Simulation summary

Compound	Space group	Case	Functional	Remark	Result
anti-CdI2-type Ti2O	P-3m1	-	RPBE + Boltzmann transport with electron-phonon scattering	the same calculation in r2SCAN missed its lab check on Hall coefficients for a constant mean free path	ordinary weak-field Hall coefficient at 295 K (negative if electron-like) (field along a) -3.76 ×10⁻¹⁰ m³/C; ordinary weak-field Hall coefficient at 295 K (negative if electron-like) (field along c) -0.881 ×10⁻¹⁰ m³/C; ordinary weak-field Hall coefficient at 295 K (negative if electron-like) (averaged over directions) -2.80 ×10⁻¹⁰ m³/C; phonon-limited Hall mobility at 295 K (from the means over directions) 12 cm²/(V s)
rearranged configuration of clean monoclinic HfO2(001) after HBr adsorption at 11.4 molecules/nm²	-	1.05 nm² cell	r²SCAN+rVV10	a rebuilt layer, which a real surface needn't reach	highest occupied level of the slab's upper half (relative to vacuum) -7.27 eV; lowest unoccupied level of the slab's upper half (relative to vacuum) -3.74 eV
GaEt3 adsorbed on dried amorphous SiO2, with strained, exposed Si and 1.4 free OH per nm²	-	coverage 0.69 per nm², intact	HSE06-D3//r²SCAN+rVV10	the same calculation in r2SCAN+rVV10 missed its lab check; one small patch, and a learned potential made the glass; the surface is metastable, as it has a lower form; at best metastable, as a reacted form is lower in r2SCAN+rVV10	adsorption energy (negative if bound) -0.99 eV
non-crystalline Ga-Zn oxide of metal composition Ga:Zn = 2:1	-	O atom (bonded to 2 Ga and 2 Zn at 1.84 to 2.15 Å), defect-free, quenched sample 2	r²SCAN with semicore states	such values missed their lab check; a learned potential made the glass	quadrupole coupling C_Q of ¹⁷O 2.84 MHz